Simulation summary

Crystal	Space group	Case	Theory	Remark	Frequency below which phonons contribute 50% of κ$_{L}$ [THz]	MFP at the 50% point of the phonon thermal conductivity accumulation function [nm]
B1 MgO	-	Ge$_{Mg}$, q = +2, defect density 1×10²⁰ cm⁻³, RTA at 300 K, without phonon-carrier scattering	r2SCAN + T-matrix and Boltzmann transport	this method missed its lab check on dopants that give free carriers; the defect's scattering is probably a little low	5.9	30
wurtzite AlN	P6$_{3}$mc	Cl$_{N}$, q = +2, defect density 1×10²⁰ cm⁻³, RTA at 300 K, without phonon-carrier scattering	HSE06 (partly with r2SCAN force constants) + T-matrix and Boltzmann transport	the same calculation in r2SCAN missed its lab check on dopants that give free carriers; the defect's scattering is probably a little low	3.1	790